Calculations on Sn_Si in CoSi(100) (Co/Si-terminated, site depth 4.4 Å) with rev-vdW-DF2 yield a perpendicular height of tin measured from the outermost atoms of the clean surface of -4.34 Å, a distance of Sn from the ideal lattice position of 0.05 Å, a distance from the tin atom to its nearest cobalt neighbor of 2.45 Å, a distance from the tin atom to its nearest silicon neighbor of 2.79 Å, a q_Bader(Sn) of 0.51 e and a largest shift in a host atom's position of 0.18 Å.

With ωB97M-V//ωB97X-D3(BJ), we obtain for the dissociation of gaseous ZnHF⁺ into ZnH and F⁺ (remark: not checked against measurements) an energy of dissociation at 0 K of 10.65 eV.

Calculations on the gas-phase dissociative electron attachment e⁻ + Ru(allyl)(CO)3 → Ru(CO)3 + allyl⁻ with r²SCAN-D4//ωB97X-D3(BJ) (remark: not checked against measurements) yield a thermochemical reaction threshold ΔE(0 K) of 2.19 eV.

With r²SCAN+rVV10, we obtain for the reaction N(g) → N(surface) on ruthenium (0001) surface, bare before adsorption, with 5.3 × 10¹⁴ N atoms/cm² adsorbed (periodic surface cell, 0.76 nm² in area) (remark: this method missed its lab check) a coverage-averaged reaction energy, 0 → this coverage of -5.85 eV.

Calculations on the reaction O-H* + SiMe(NMe2)3 → O-SiMe(NMe2)2* + HNMe2 (SiMe(NMe2)3 = tris(dimethylamino)(methyl)silane) on a-HfO2 with an OH site density of 6.7 sites/nm² (A = 1.19 nm², P = 10 Pa) with transition-state theory on r²SCAN+rVV10 (remark: this method missed its lab check on sticking probabilities; one patch of a glass that a learned potential made) yield a log10(net TOF / s⁻¹) at 150 °C, without competing reactions of -4.0, a log10(net TOF / s⁻¹) at 250 °C, without competing reactions of -4.1, a log10(net TOF / s⁻¹) at 350 °C, without competing reactions of -4.1 and a log10(net TOF / s⁻¹) at 450 °C, without competing reactions of -4.1.

Calculations on the band of the symmetric C-H stretch of CH3 bonded to N (2 modes per cell) at the reacting site after the step O-H* + SiMe2(NMe2)2 → O-SiMe(NMe2)2* + CH4 on a-SiO2 terminated by OH at an areal density of 4.1 nm⁻² (computational cell 1.5 nm² in area) with rev-vdW-DF2 (remark: one small patch, and a learned potential made the glass; the product may have lower forms) yield an average bond length for the stretching mode of 1.107 Å.

With PBEsol, we obtain for Ga1 Mg2 [P-62c] (after r2SCAN structural relaxation) a resistivity–mean free path product for transport along a, constant-λ approximation of 20.3 ×10⁻¹⁶ Ω m², a ρλ along the c axis at constant λ of 13.2 ×10⁻¹⁶ Ω m² and a resistivity scaling figure of merit ρλ (constant-λ approximation, from orientation-averaged σ) of 17.2 ×10⁻¹⁶ Ω m².

Calculations on a hydrogen–silicon defect pair (H_i–Si_C) in 4H-silicon carbide (4H polytype, charge 0, spin 1/2, on the hexagonal site of C, about Cs symmetry, nucleus: Si with 1 H at 1.66 Å and 4 Si at 2.15 to 2.19 Å, part of the defect, 1.66 Å from the atom with the most spin) with HSE06 (remark: this charge is never the stable one) yield a spin-up minus spin-down electron count in the atom's Voronoi cell of 0.129 electrons, a net s-electron spin within the atom's projector augmented-wave sphere of 0.004 electrons, a p contribution to the site's PAW-sphere spin magnetisation of 0.025 electrons and a d-projected spin magnetization within the atom's PAW sphere of 0.036 electrons.

Calculations on an ordered monolayer of the thiol C2H6S (R-SH → RS* + ½ H2, R = ethyl) on clean Au(111) (3.92 molecules/nm², 2 per cell) with r²SCAN+rVV10 on rev-vdW-DF2 geometries (remark: this kind of calculation missed its lab check; without the metal adatoms that real thiolates bind; such changes were mostly too negative; without the herringbone reconstruction) yield a work function difference (coated minus uncoated) of -1.32 eV.

Calculations on a shorted capacitor of wurtzite Al0.67Sc0.33N (0001) between N-ended NbN(111) electrodes (8 cation planes thick, ordered alloy with zigzag chains of the rarer cation, rock-salt NbN strained to fit the film, abrupt single-domain model) with TASK on r²SCAN+rVV10 geometries (remark: not checked against measurements; the electrode is strained by up to 5.0%; an electrode reconstructed) yield an out-of-plane E-field in the film (negative if depolarizing) of -0.6 MV/cm.

Calculations on the reaction Ru(dmbd)(CO)3 → Ru(CO)3* + dmbd* (Ru(dmbd)(CO)3 = tricarbonyl(2,3-dimethylbutadiene)ruthenium) at a full inhibitor layer of ethanol (bound by EtOH → C2H5O* + ½ H2; 6.7 per nm²), less one molecule per cell, on clean TiN(100) (1.78 nm² of surface per supercell) with optB88-vdW//r²SCAN+rVV10 (remark: not checked against measurements) yield a reaction energy with the products still adsorbed, referenced to the separated reactants of 1.23 eV.

With HSE06, we obtain for Cu on Zn's site next to interstitial H in wurtzite ZnO [P63mc] (charge +1, spin 1/2, about Cs symmetry, nucleus: Cu with 3 O at 1.84 to 1.90 Å and 1 H at 1.99 Å, part of the defect and with the most spin) (remark: transition-metal guests' couplings missed their lab check; the orbital term is left out, and may be large) a ⁶³Cu anisotropic hyperfine constant b (A∥ = a + 2b) of -265 MHz.